cubic lanthanum sesquioxide (Ia-3, No. 206), Bi_La, Wyckoff 8a site, 6-fold coordinated by O, mean neighbour distance 2.45 Å
functional: r2SCAN with HSE06 band edges
zero phonon line (electron capture at charge +2): 3.21 eV
relaxation energy (electron capture at charge +2): 1.16 eV
mean phonon energy (electron capture at charge +2): 62 meV
lower bound on the Huang Rhys factor (electron capture at charge +2): 18.8
classical barrier to nonradiative capture (electron capture at charge +2): 0.91 eV
emission width at 300 K (electron capture at charge +2): 0.69 eV

monoclinic ordered Hf₀.₅Zr₀.₅O₂ (P2₁, No. 4), Na_Zr, chemically ordered alloy
functional: r2SCAN with HSE06 band edges + a polaron self-interaction correction
remark: a charge may not be stable
zero phonon line (electron capture at charge -2): 4.31 eV
relaxation energy (electron capture at charge -2): 1.26 eV
mean phonon energy (electron capture at charge -2): 55 meV
lower bound on the Huang Rhys factor (electron capture at charge -2): 23.0
classical barrier to nonradiative capture (electron capture at charge -2): 1.83 eV
emission width at 300 K (electron capture at charge -2): 0.70 eV

cubic diamond (carbon), Rh_C
functional: HSE
zero phonon line (hole capture at charge 0): 2.93 eV
relaxation energy (hole capture at charge 0): 0.33 eV
mean phonon energy (hole capture at charge 0): 92 meV
lower bound on the Huang Rhys factor (hole capture at charge 0): 3.6
classical barrier to nonradiative capture (hole capture at charge 0): 5.17 eV
emission peak if radiative (hole capture at charge 0): 2.60 eV

rhombohedral ordered PbZr₀.₅Ti₀.₅O₃ (R3m, No. 160), H_O, 9b site, 1 Ti and 1 Zr neighbors at an average distance of 2.05 Å
functional: DD-RSH-CAM
remark: this method missed its lab check on levels
zero phonon line (hole capture at charge 0): 3.10 eV
relaxation energy (hole capture at charge 0): 1.20 eV
mean phonon energy (hole capture at charge 0): 86 meV
classical barrier to nonradiative capture (hole capture at charge 0): 0.75 eV
emission peak if radiative (hole capture at charge 0): 1.90 eV
emission width at 300 K (hole capture at charge 0): 0.78 eV